formula  space group  method  result  experimental value
MgTaRu<sub>2</sub>  Fm-3m, cubic  r²SCAN  net magnetic moment 0.00 μB/atom  -
Sr2CoBON  P4/nmm  r²SCAN+rVV10  density 5.27 g/cm³; cohesive energy 5.27 eV/atom; states at Fermi level 0.203 per eV per atom  -
Li<sub>2</sub>HgSnSe<sub>4</sub>  Pmn2<sub>1</sub>, orthorhombic  r²SCAN+rVV10  density 5.20 g/cm³; energy above competing phases -12 meV/atom; cohesive energy 3.07 eV/atom  density 5.219 g/cm³ (single crystal, calculated from X-ray cell)
Cs<sub>2</sub>In<sub>2</sub>Sb<sub>3</sub>  C2/m, monoclinic  r²SCAN+rVV10  density 4.92 g/cm³; energy above competing phases 144 meV/atom; cohesive energy 2.56 eV/atom  -
Zr3Si2C2  P63/mmc  r²SCAN  volume 15.9 Å³/atom  -
SrLaIn<sub>2</sub>As<sub>3</sub>  P6<sub>3</sub>mc, hexagonal  r²SCAN+rVV10  net magnetic moment 0.00 μB/atom  -
Ga2Al2Ge4TeSe3  R3m  r²SCAN  volume 25.9 Å³/atom  -
Ni<sub>23</sub>Ge<sub>6</sub>Te<sub>4</sub>  Amm2, orthorhombic  r²SCAN+rVV10  density 8.94 g/cm³; energy above competing phases 14 meV/atom; cohesive energy 4.70 eV/atom; states at Fermi level 0.32 per eV per atom  -